With HSE06, we obtain for wz-GaN:Li,Hf with 4.17% Li and 8.33% Hf as percentages of all cation sites (cell and ions relaxed to zero stress, single Ga₄₂Hf₄Li₂N₄₈ SQS cell) (remark: the same calculation in r2SCAN+rVV10 missed its lab check) an εxx^∞ (x ⊥ c) of 5.21 and an electronic dielectric constant along [0001] of 5.37. Calculations on wurtzite GaN with Mg on 8.33% of the cation sites and Si on 8.33% of the cation sites ((0001) film at 0% biaxial strain, one quasi-random Ga40Mg4Si4N48 cell) with LDA (remark: the same calculation in r2SCAN+rVV10 missed its lab check) yield an εxx^∞ (x ⊥ c) of 5.49 and an electronic dielectric constant along [0001] of 5.67. With r2SCAN, we obtain for wurtzite GaN with Mg on 25% of the cation sites and Ta on 12.5% of the cation sites (stress-free, one quasi-random Ga30Mg12Ta6N48 cell) (remark: the same calculation in r2SCAN+rVV10 missed its lab check) an εxx^∞ (x ⊥ c) of 5.50 and an electronic dielectric constant along [0001] of 5.71. Calculations on wurtzite-type AlN with boron substituted on 8.33% of the cation sites (cell and ions relaxed to zero stress, single Al₄₄B₄N₄₈ SQS cell) with PBEsol (remark: the same calculation in r2SCAN+rVV10 missed its lab check) yield an εxx^∞ (x ⊥ c) of 4.62 and an electronic dielectric constant along [0001] of 4.84. Calculations on Hf-doped wurtzite GaN with Hf on 6.25% of cation sites and charge-compensating vacancies on 2.08% of cation sites (cell and ions relaxed to zero stress, single Ga₄₄Hf₃N₄₈ SQS cell) with HSE06 (remark: the same calculation in r2SCAN+rVV10 missed its lab check) yield an εxx^∞ (x ⊥ c) of 5.18 and an electronic dielectric constant along [0001] of 5.32. Calculations on wz-AlN:Mg,Sn with 4.17% Mg and 4.17% Sn as percentages of all cation sites (cell and ions relaxed to zero stress, single Al₄₄Mg₂Sn₂N₄₈ SQS cell) with PBEsol (remark: the same calculation in r2SCAN+rVV10 missed its lab check) yield an εxx^∞ (x ⊥ c) of 4.67 and an electronic dielectric constant along [0001] of 4.91. Calculations on wurtzite AlN with B on 16.7% of the cation sites, with the dopants confined to every second basal plane (stress-free, Al40B8N48 cell) with r²SCAN+rVV10 (remark: this method missed its lab check) yield an εxx^∞ (x ⊥ c) of 4.36 and an electronic dielectric constant along [0001] of 4.48. Calculations on wurtzite-type Ga₀.₇₅Sc₀.₂₅N with boron substituted on 8.33% of the cation sites (cell and ions relaxed to zero stress, single Ga₃₂Sc₁₂B₄N₄₈ SQS cell) with PBEsol (remark: the same calculation in r2SCAN+rVV10 missed its lab check) yield an εxx^∞ (x ⊥ c) of 6.18 and an electronic dielectric constant along [0001] of 6.38. With r2SCAN, we obtain for Zn-substituted wurtzite AlN, 6.25% on cation sites, with 2.08% of N sites vacant to compensate (cell and ions relaxed to zero stress, single Al₄₅Zn₃N₄₇ SQS cell) (remark: the same calculation in r2SCAN+rVV10 missed its lab check) an εxx^∞ (x ⊥ c) of 4.31 and an electronic dielectric constant along [0001] of 4.56. With PBEsol, we obtain for wurtzite GaN with La on 33.3% of the cation sites ((0001) film at +1% biaxial strain, one quasi-random Ga32La16N48 cell) (remark: the same calculation in r2SCAN+rVV10 missed its lab check) an εxx^∞ (x ⊥ c) of 7.62 and an electronic dielectric constant along [0001] of 7.54. With PBEsol, we obtain for wurtzite-type AlN with boron substituted on 4.17% of the cation sites ((0001) film, εxx = εyy = 0%, single SQS cell (Al₄₆B₂N₄₈)) (remark: the same calculation in r2SCAN+rVV10 missed its lab check) an εxx^∞ (x ⊥ c) of 4.58 and an electronic dielectric constant along [0001] of 4.81. Calculations on wurtzite Al0.83Sc0.17N with La on 12.5% of the cation sites (stress-free, one quasi-random Al34Sc8La6N48 cell) with LDA (remark: the same calculation in r2SCAN+rVV10 missed its lab check) yield an εxx^∞ (x ⊥ c) of 5.78 and an electronic dielectric constant along [0001] of 5.96. Calculations on wurtzite-type GaN with lutetium substituted on 16.7% of the cation sites (cell and ions relaxed to zero stress, single Ga₄₀Lu₈N₄₈ SQS cell) with PBEsol (remark: the same calculation in r2SCAN+rVV10 missed its lab check) yield an εxx^∞ (x ⊥ c) of 6.13 and an electronic dielectric constant along [0001] of 6.31. With r2SCAN, we obtain for wurtzite-type AlN with yttrium substituted on 8.33% of the cation sites ((0001) film, εxx = εyy = -3%, single SQS cell (Al₄₄Y₄N₄₈)) (remark: the same calculation in r2SCAN+rVV10 missed its lab check) an εxx^∞ (x ⊥ c) of 4.41 and an electronic dielectric constant along [0001] of 4.63. Calculations on wurtzite-type GaN with scandium substituted on 33.3% of the cation sites ((0001) film, εxx = εyy = -1%, single SQS cell (Ga₃₂Sc₁₆N₄₈)) with r2SCAN (remark: the same calculation in r2SCAN+rVV10 missed its lab check) yield an εxx^∞ (x ⊥ c) of 5.70 and an electronic dielectric constant along [0001] of 5.88. Calculations on wurtzite Al₀.₇₅Sc₀.₂₅N:O with 6.25% anion-site substitution and 2.08% of cation sites vacant for charge compensation ((0001) film, εxx = εyy = +1%, single SQS cell (Al₃₅Sc₁₂N₄₅O₃)) with PBEsol (remark: the same calculation in r2SCAN+rVV10 missed its lab check) yield an εxx^∞ (x ⊥ c) of 5.07 and an electronic dielectric constant along [0001] of 5.29. Calculations on Al-doped wurtzite ZnO with Al on 12.5% of cation sites and charge-compensating vacancies on 6.25% of cation sites (cell and ions relaxed to zero stress, single Zn₃₉Al₆O₄₈ SQS cell) with r²SCAN+rVV10 (remark: this method missed its lab check) yield an εxx^∞ (x ⊥ c) of 3.90 and an electronic dielectric constant along [0001] of 3.97. With r2SCAN, we obtain for Ti-doped wurtzite ZnO with Ti on 4.17% of cation sites and charge-compensating vacancies on 4.17% of cation sites (cell and ions relaxed to zero stress, single Zn₄₄Ti₂O₄₈ SQS cell) (remark: the same calculation in r2SCAN+rVV10 missed its lab check) an εxx^∞ (x ⊥ c) of 4.18 and an electronic dielectric constant along [0001] of 4.24. With LDA, we obtain for wurtzite-type GaN with erbium substituted on 41.7% of the cation sites (cell and ions relaxed to zero stress, single Ga₂₈Er₂₀N₄₈ SQS cell) (remark: the same calculation in r2SCAN+rVV10 missed its lab check) an εxx^∞ (x ⊥ c) of 6.50 and an electronic dielectric constant along [0001] of 6.60. With r2SCAN, we obtain for wz-GaN:Zn,Si with 12.5% Zn and 12.5% Si as percentages of all cation sites (cell and ions relaxed to zero stress, single Ga₃₆Zn₆Si₆N₄₈ SQS cell) (remark: the same calculation in r2SCAN+rVV10 missed its lab check) an εxx^∞ (x ⊥ c) of 5.34 and an electronic dielectric constant along [0001] of 5.53. With r2SCAN, we obtain for wurtzite-type AlN with neodymium substituted on 25% of the cation sites (cell and ions relaxed to zero stress, single Al₃₆Nd₁₂N₄₈ SQS cell) (remark: the same calculation in r2SCAN+rVV10 missed its lab check) an εxx^∞ (x ⊥ c) of 5.41 and an electronic dielectric constant along [0001] of 5.42. Calculations on wz-GaN:Zn,Hf with 16.7% Zn and 16.7% Hf as percentages of all cation sites (cell and ions relaxed to zero stress, single Ga₃₂Zn₈Hf₈N₄₈ SQS cell) with r²SCAN+rVV10 (remark: this method missed its lab check) yield an εxx^∞ (x ⊥ c) of 5.91 and an electronic dielectric constant along [0001] of 6.10. With PBEsol, we obtain for wurtzite Al0.83Sc0.17N with Lu on 12.5% of the cation sites (stress-free, one quasi-random Al34Sc8Lu6N48 cell) (remark: the same calculation in r2SCAN+rVV10 missed its lab check) an εxx^∞ (x ⊥ c) of 5.33 and an electronic dielectric constant along [0001] of 5.63. With LDA, we obtain for AlN in the wurtzite structure with 12.5% Mg and 12.5% Hf cation substitution and with doped and dopant-free cation planes alternating along c (variable-cell relaxation to zero stress, Al₃₆Mg₆Hf₆N₄₈ supercell) (remark: the same calculation in r2SCAN+rVV10 missed its lab check) an εxx^∞ (x ⊥ c) of 5.03 and an electronic dielectric constant along [0001] of 5.22. With PBEsol, we obtain for wz-AlN:B,Y with 16.7% B and 16.7% Y as percentages of all cation sites (cell and ions relaxed to zero stress, single Al₃₂B₈Y₈N₄₈ SQS cell) (remark: the same calculation in r2SCAN+rVV10 missed its lab check) an εxx^∞ (x ⊥ c) of 5.43 and an electronic dielectric constant along [0001] of 5.50. Calculations on wurtzite-type GaN with boron substituted on 8.33% of the cation sites ((0001) film, εxx = εyy = -1%, single SQS cell (Ga₄₄B₄N₄₈)) with r2SCAN (remark: the same calculation in r2SCAN+rVV10 missed its lab check) yield an εxx^∞ (x ⊥ c) of 5.29 and an electronic dielectric constant along [0001] of 5.55. With LDA, we obtain for Si-doped wurtzite GaN with Si on 18.8% of cation sites and charge-compensating vacancies on 6.25% of cation sites (cell and ions relaxed to zero stress, single Ga₃₆Si₉N₄₈ SQS cell) (remark: the same calculation in r2SCAN+rVV10 missed its lab check) an εxx^∞ (x ⊥ c) of 5.33 and an electronic dielectric constant along [0001] of 5.48. With r²SCAN+rVV10, we obtain for wurtzite AlN doped with Y (25% of all cation sites), with the dopants filling adjacent c-planes in sequence (variable-cell relaxation to zero stress, Al₃₆Y₁₂N₄₈ supercell) (remark: this method missed its lab check; the cell is held, and may deform if free) an εxx^∞ (x ⊥ c) of 5.41 and an electronic dielectric constant along [0001] of 4.96. Calculations on wurtzite GaN with Ca on 16.7% of the cation sites and Ti on 16.7% of the cation sites ((0001) film at 0% biaxial strain, one quasi-random Ga32Ca8Ti8N48 cell) with PBEsol (remark: the same calculation in r2SCAN+rVV10 missed its lab check) yield an εxx^∞ (x ⊥ c) of 6.60 and an electronic dielectric constant along [0001] of 6.78. With r²SCAN+rVV10, we obtain for La-doped wurtzite Zn₀.₆₇Mg₀.₃₃O with La on 12.5% of cation sites and charge-compensating vacancies on 6.25% of cation sites (cell and ions relaxed to zero stress, single Zn₂₃Mg₁₆La₆O₄₈ SQS cell) (remark: this method missed its lab check) an εxx^∞ (x ⊥ c) of 3.72 and an electronic dielectric constant along [0001] of 3.74. Calculations on wz-GaN ((0001) film, εxx = εyy = +3%) with r2SCAN (remark: the same calculation in r2SCAN+rVV10 missed its lab check) yield an εxx^∞ (x ⊥ c) of 5.67 and an electronic dielectric constant along [0001] of 5.60. Calculations on layer-ordered wurtzite AlN with In on 16.7% of cation sites, all in every second (0001) cation layer (variable-cell relaxation to zero stress, Al₄₀In₈N₄₈ supercell) with r2SCAN (remark: the same calculation in r2SCAN+rVV10 missed its lab check) yield an εxx^∞ (x ⊥ c) of 4.56 and an electronic dielectric constant along [0001] of 4.78.